Computed values

crystal, symmetry, functional, rms vibrational amplitude of Ti in the a direction at 298 K [Å], root mean square displacement (RMSD) of Ti along the crystallographic b axis at 298 K [Å], root-mean-square displacement of titanium along the c axis at 298 K [Å], rms vibrational amplitude of As in the a direction at 298 K [Å], root mean square displacement (RMSD) of As along the crystallographic b axis at 298 K [Å], root-mean-square displacement of arsenic along the c axis at 298 K [Å]
TiAsTe, Immm, r2SCAN, 0.069, 0.069, 0.065, 0.074, 0.070, 0.078